First-principles data

ordered In$_{0.25}$Ga$_{0.75}$Te$_{0.5}$Se$_{0.5}$ (R3m), neutral selenium vacancy (V$_{\mathrm{Se}}$) (site 1 of 2), 32-atom cell, chemical potentials of the pure elements | PET-OMat-S+D3(BJ) (machine-learned potential) | energy of formation 2.57 eV
Nb6CP2 (C2/m), neutral Nb vacancy (15-fold site), 27-atom cell, from the pure elements | optB88-vdW (remark: doubtful: it includes the strain energy of another functional's geometry) | energy of formation 2.60 eV